Q: What does HSE give for the point defect Cu_Si in zinc-blende SiC (charge -1, 2 unpaired electrons) (remark: rough, as its electronic state depends on the k-points)?
A: The d_Cu–C (3 nearest C) is 2.01 Å, the k_stretch(Cu–C) for the 3 nearest C atoms is 4.5 eV/Å², the distance between Cu and its 4th closest C neighbour is 2.02 Å and the k_stretch(Cu–C) for the 4th nearest C is 5.7 eV/Å².